formula	symmetry	case	theory	result
titanium niobium germanide Ti2NbGe2	P4/mbm, #127	-	r2SCAN, from the optical spectrum	plasma energy of the free electrons 3.38 eV
lutetium zinc selenide Lu2ZnSe4	Fd-3m, #227	(100)-oriented surface	r2SCAN	surface energy 0.5 J/m2
calcium zirconium oxide Ca4ZrO6	R-3c, #167	-	Boltzmann equation in the hybrid HSE06	share of the lattice thermal conductivity that is tunnelling between modes at 300 K by the Boltzmann equation in HSE06 40.06 %; ratio of the lattice thermal conductivity in HSE06 at 300 K in the best direction to that in the worst 1.88; lattice thermal conductivity in HSE06 at 300 K in the worst direction 1.56 W/(m K); mean width of the phonons, as a share of their frequency, in HSE06 at 300 K 6.4 %; mean lattice thermal conductivity at 300 K by the Boltzmann equation in HSE06 2.02 W/(m K)
Sr4Cd3Tl intermetallic	I4/mmm, #139	(114)-oriented surface	r2SCAN	surface energy 0.6 J/m2